First-principles data

1. CH3O on C6H6/Mo(321) at a precoverage of 1.2 C6H6/nm², surface cell area 1.67 nm²: rev-vdW-DF2 net Bader charge on the adsorbate -0.62 e, work function change on adsorption -0.13 eV, highest harmonic wavenumber of the adsorbate 2984 cm-1
2. NH2NH adsorbed on Rh(211) precovered with 1.7 (Cp) per nm², 1.78 nm² cell: rev-vdW-DF2 (remark: the search may have missed a lower arrangement of the layer) net Bader charge on the adsorbate -0.19 e, work function change on adsorption -0.15 eV, highest harmonic wavenumber of the adsorbate 3356 cm-1
3. Ni(tmeda)Cl2 adsorbed on Al/Ni-terminated NiAl(110) precovered with 21.9 Ni per nm², 1.64 nm² cell, tmeda: tetramethylethylenediamine: rev-vdW-DF2 (remark: the program warned about an electronic state; an adsorbed state may be short-lived) net Bader charge on the adsorbate -0.03 e, work function change on adsorption -1.56 eV, highest harmonic wavenumber of the adsorbate 3064 cm-1
4. HCO adsorbed on (10-15)-oriented Ru precovered with ethylbenzene at 1.8 × 10¹⁴ molecules/cm², 1.69 nm² cell, PhEt: ethylbenzene: rev-vdW-DF2 net Bader charge on the adsorbate -0.56 e, work function change on adsorption 0.07 eV, highest harmonic wavenumber of the adsorbate 2755 cm-1